Computed values

With HSE06, we obtain for the Ba<sub>Zr</sub> defect in baddeleyite (zirconium(IV) oxide) (charge -1, spin 1/2, about C1 symmetry, nucleus: Zr with 7 O at 1.99 to 2.36 Å, 2.29 Å from the atom with the most spin) (remark: this charge is never the stable one; the isotropic part is numerically unsure by about 3 MHz; the isotropic part lacks core polarization) a ⁹¹Zr principal hyperfine coupling constant of smallest magnitude of 11.9 MHz, an intermediate-magnitude principal value of the ⁹¹Zr hyperfine tensor of 12.9 MHz and an A(⁹¹Zr) principal value (largest in magnitude) of 13.7 MHz.